Simulation summary

| Compound | Space group | Case | Functional | Remark | Result |
|---|---|---|---|---|---|
| 4H-carborundum | P6₃mc | Fe-for-C substitution (Fe_C), 4H polytype, quasi-cubic (k) C site, q = +1, 1 unpaired electron, Fe relaxed off-site into an interstitial-plus-vacancy-like configuration, no free-carrier scattering, 1×10²⁰ cm⁻³ | HSE06 (partly with r2SCAN force constants) + T-matrix and Boltzmann transport | the same calculation in r2SCAN missed its lab check on dopants that give free carriers; leaves out scattering by the defect's spin or reorientation; from a small supercell, whose images affect the defect strongly | avg. phonon-defect scattering rate (ΔM only, f = 2 THz) 0.19 ns⁻¹; avg. phonon-defect scattering rate (ΔM only, f = 3 THz) 1.1 ns⁻¹; avg. phonon-defect scattering rate (ΔM only, f = 4 THz) 4.7 ns⁻¹; avg. phonon-defect scattering rate (ΔM only, f = 6 THz) 61 ns⁻¹; avg. phonon-defect scattering rate (ΔM only, f = 8 THz) 120 ns⁻¹; avg. phonon-defect scattering rate (ΔM only, f = 12 THz) 49 ns⁻¹ |
| bixbyite diindium trioxide | Ia3̄ | Zn-for-In substitution (Zn_In), C2 In site, charge state +3, 2 unpaired electrons, phonon scattering by free carriers neglected, 1e20 cm⁻³ defects | HSE06 (partly with r2SCAN force constants) + T-matrix and Boltzmann transport | the same calculation in r2SCAN missed its lab check on dopants that give free carriers; leaves out scattering by the defect's spin or reorientation; rough, as an atom is too loosely held to be harmonic | avg. phonon-defect scattering rate (ΔM only, f = 0.5 THz) 0.0027 ns⁻¹; avg. phonon-defect scattering rate (ΔM only, f = 1 THz) 0.042 ns⁻¹; avg. phonon-defect scattering rate (ΔM only, f = 1.5 THz) 0.21 ns⁻¹; avg. phonon-defect scattering rate (ΔM only, f = 2 THz) 0.67 ns⁻¹; avg. phonon-defect scattering rate (ΔM only, f = 3 THz) 4.1 ns⁻¹; avg. phonon-defect scattering rate (ΔM only, f = 4 THz) 18 ns⁻¹ |
| zinc-blende InAs | F-43m | Sn on As's site, charge +1, 2 unpaired electrons, no free-carrier scattering, 1e20 defects/cm³ | r2SCAN + T-matrix and Boltzmann transport | this method missed its lab check on dopants that give free carriers; leaves out scattering by the defect's spin or reorientation; rough, as its electronic state depends on the k-points; the host's gap nearly or wholly closes in this functional; sensitive to a small gap between the defect's levels | avg. phonon-defect scattering rate (ΔM only, f = 0.5 THz) 0.0096 ns⁻¹; avg. phonon-defect scattering rate (ΔM only, f = 1 THz) 0.29 ns⁻¹; avg. phonon-defect scattering rate (ΔM only, f = 1.5 THz) 4.3 ns⁻¹; avg. phonon-defect scattering rate (ΔM only, f = 2 THz) 2.0 ns⁻¹ |
| α-gallium sesquioxide | R3̄c | La-for-Ga substitution (La_Ga), charge state 0, optimized geometry with off-center La, 1E20 defects/cc | PBEsol (partly with r2SCAN force constants) + T-matrix and Boltzmann transport | the same calculation in r2SCAN missed its lab check; the change in the bonds probably reaches beyond the atoms calculated | avg. phonon-defect scattering rate (ΔM only, f = 1.5 THz) 0.36 ns⁻¹; avg. phonon-defect scattering rate (ΔM only, f = 2 THz) 1.6 ns⁻¹; avg. phonon-defect scattering rate (ΔM only, f = 3 THz) 29 ns⁻¹; avg. phonon-defect scattering rate (ΔM only, f = 4 THz) 41 ns⁻¹; avg. phonon-defect scattering rate (ΔM only, f = 6 THz) 31 ns⁻¹; avg. phonon-defect scattering rate (ΔM only, f = 8 THz) 26 ns⁻¹ |